Simulation summary

Within PET-OMat-S (machine-learned potential), tantalum on the molybdenum site (Ta$_\text{Mo}$) in V$_{7}$Mo (R-3m) (1 of 4 replaced) is found to have a substitution energy E$_{sub}$ of 0.4 eV.
Within OFR2, aluminum on the germanium site (AlGe) in Zr$_{5}$SnGe$_{2}$ (Fmmm) (1 of 8 replaced) (remark: doubtful: it includes the strain energy of another functional's geometry) is found to have a substitution energy E$_{sub}$ of 1.1 eV.
Arsenic on the tellurium site (AsTe) (next to 4 Cd) in PbCd$_{3}$Se$_{2}$Te$_{2}$ (Cm) (1 of 8 replaced) was studied in r2SCAN, where its substitution energy E$_{sub}$ equals 1.6 eV.
Within r2SCAN, gold on the palladium site (AuPd) in PdCuAl$_{2}$ (Fm-3m) (1 of 8 replaced) is found to have a substitution energy E$_{sub}$ of 1.4 eV.
Ni substituting for Fe (8-fold site) in Fe5Ge3 (P63/mcm) (1 in 20) was studied in r²SCAN+rVV10 (remark: doubtful: it includes the strain energy of another functional's geometry), where its substitution energy E$_{sub}$ equals -0.2 eV.
Within HSE06, antimony on the tellurium site (SbTe) (site 2 of 5) in Pb$_{8}$Sn$_{2}$Se$_{5}$Te$_{5}$ (P1) (1 of 10 replaced) (remark: doubtful: it includes the strain energy of another functional's geometry) is found to have a substitution energy E$_{sub}$ of 1.5 eV.
Within PET-OMAD-S (machine-learned potential), Ba substituting for Ca in CaY3 (P63/mmc) (1 in 6) is found to have a substitution energy E$_{sub}$ of 0.4 eV.
Within optPBE-vdW, Pb substituting for In (11-fold site) in Sc3Ni2In4 (P-6) (1 in 12) (remark: doubtful: it includes the strain energy of another functional's geometry) is found to have a substitution energy E$_{sub}$ of 0.4 eV.
Silver on the manganese site (AgMn) in Mn$_{3}$Al$_{9}$Si (P6$_{3}$/mmc) (1 of 6 replaced) was studied in AM05 (remark: doubtful: it includes the strain energy of another functional's geometry), where its substitution energy E$_{sub}$ equals 1.9 eV.
Ga substituting for Al in MnFe2Al (I4/mmm) (1 in 8) was studied in PBEsol, where its substitution energy E$_{sub}$ equals 0.4 eV.
Within BLYP, tantalum on the titanium site (TaTi) (site 2 of 2) in Ti$_{2}$Ir$_{3}$Rh$_{3}$ (P-6m2) (1 of 6 replaced) (remark: doubtful: it includes the strain energy of another functional's geometry) is found to have a substitution energy E$_{sub}$ of 0.2 eV.
Within PBEsol, Ta substituting for Sc (13-fold site) in Sc3Ge2 (R-3) (1 in 18) is found to have a substitution energy E$_{sub}$ of 1.1 eV.
Lithium on the copper site (LiCu) in Y$_{3}$Cu$_{4}$Si$_{4}$ (C2/m) (1 of 12 replaced) was studied in HSE06, where its substitution energy E$_{sub}$ equals 0.1 eV.
Within rVV10, antimony on the selenium site (SbSe) (site 2 of 2) in SeS (P2$_{1}$2$_{1}$2$_{1}$) (1 of 16 replaced) is found to have a substitution energy E$_{sub}$ of 0.2 eV.
Within LDA, Ge substituting for Ga in In2GaP3 (Pmn21) (1 in 4) (remark: doubtful: it includes the strain energy of another functional's geometry) is found to have a substitution energy E$_{sub}$ of 1.3 eV.
Within PET-OMat-S+D3(BJ) (machine-learned potential), Ge substituting for B in chalcopyrite CuBSe2 (I-42d) (1 in 8) is found to have a substitution energy E$_{sub}$ of 0.7 eV.